DFT (r2SCAN) run on Cd2MgSe3 [P3m1], +4.5% uniaxial strain along [1-100] finished: hole effective mass (harmonic mean over directions) = 0.321 m0
revPBE run on LuNbO4 [P-4m2, tetragonal] finished: hole effective mass (harmonic mean over directions) = 1.441 m0
DFT-PBEsol run on K3InCl6 [Fm-3m, cubic], at 4.5 GPa (remark: doubtful) finished: hole effective mass (harmonic mean over directions) = 1.621 m0
DFT (LDA) run on H4NF [P63mc], -1% biaxial strain in the (0001) plane (remark: doubtful) finished: hole effective mass (harmonic mean over directions) = 5.438 m0
GLLB-SC run on Ba2HfZrO6 [P4/mmm, tetragonal], at 1.5 GPa (remark: doubtful) finished: hole effective mass (harmonic mean over directions) = 2.047 m0
DFT-PBE run on w-BN [P63mc, hexagonal], +3% uniaxial strain along [0001], other dimensions held finished: hole effective mass (harmonic mean over directions) = 0.688 m0, strain energy per atom = 15.63 meV atom⁻¹, σ_uniaxial (tensile > 0) = 26.72 GPa
DFT-PBEsol run on TiO2 [Fd-3m, cubic], -2.25% biaxial strain in the (110) plane (remark: doubtful) finished: hole effective mass (harmonic mean over directions) = 1.272 m0; vs measured: unstrained TiO2 (anatase, I41/amd): hole mass 0.8 m_e (298 K)
r2SCAN+rVV10 run on SnGeSeTe [Pm, monoclinic], +3.6% shear strain between [100] and [010] finished: hole effective mass (harmonic mean over directions) = 0.407 m0, strain energy per atom = 3.992 meV atom⁻¹, tangential stress = 1.269 GPa
DFT-PBE run on Li2HfWO6 [R3, rhombohedral], +2.4% uniaxial strain along [0001] finished: hole effective mass (harmonic mean over directions) = 2.012 m0, strain energy per atom = 3.769 meV atom⁻¹, σ_uniaxial (tensile > 0) = 4.859 GPa
DFT (LDA) run on ScInN2 [R-3m, rhombohedral] finished: hole effective mass (harmonic mean over directions) = 0.414 m0
AM05 run on Ti2SiO6 [C2, monoclinic], -3% uniaxial strain along [001] (remark: doubtful) finished: hole effective mass (harmonic mean over directions) = 1.957 m0, strain energy per atom = 2.826 meV atom⁻¹, σ_uniaxial (tensile > 0) = -1.264 GPa
DFT-PBE run on NaLiNb2O6 [R3, rhombohedral], +1% biaxial strain in the (0001) plane (remark: doubtful) finished: hole effective mass (harmonic mean over directions) = 3.008 m0
DFT-PBE run on ZrSi7C8 [R3m, rhombohedral] finished: hole effective mass (harmonic mean over directions) = 0.908 m0
DFT (LDA) run on MgZnAl4O8 [F-43m, cubic] (remark: doubtful) finished: hole effective mass (harmonic mean over directions) = 1.058 m0
PBE+D3 run on GaAlAsSb [P3m1, trigonal] (remark: doubtful: the gap is so narrow that the bands may be inverted) finished: hole effective mass (harmonic mean over directions) = 0.109 m0
GFN1-xTB (tight binding) run on Mo4SSe7 [Cm], +2.4% biaxial strain in the (100) plane, other dimensions held (remark: doubtful: it relaxed to a cell whose proportions differ from the given one's by over 8%) finished: hole effective mass (harmonic mean over directions) = 1.277 m0, strain energy per atom = 11.10 meV atom⁻¹, average of the two in-plane principal stresses (tension taken as positive) = 3.546 GPa